According to r²SCAN, the strontium titanium iridium oxide Sr₆TiIr₂O₁₂ [C2/m] has a Sr 4d contribution to N(EF) in states per eV per Sr atom of 0.016, a Ti 3d contribution to N(EF) in states per eV per Ti atom of 0.072, an Ir 5d contribution to N(EF) in states per eV per Ir atom of 0.68 and an O 2p contribution to N(EF) in states per eV per O atom of 0.076. According to r²SCAN, the zinc ruthenium oxide ZnRu₂O₆ [P4₂/mnm] has a ΔEf of -1.19 eV per atom. According to HSE06, Pb3Bi2Te2Se4 [R-3m] has a computed Eg (direct) of 0.74 eV and a computed Eg^SOC of 0.00 eV. According to r²SCAN, Ba7Al4Ge9 [Fmm2] has a rigidity modulus of 29.3 GPa, a Young's modulus of elasticity of 71.1 GPa, a Poisson's ratio (μ) of 0.21, a mass density of 4.91 g cm⁻³, a bulk modulus (K) of 41.0 GPa and a universal anisotropy index A^U of 0.04.